formula  space group  theory  effective mass of electrons [m_e]
AcCrS3  Pnma  r2SCAN, without spin-orbit coupling, over all directions  0.94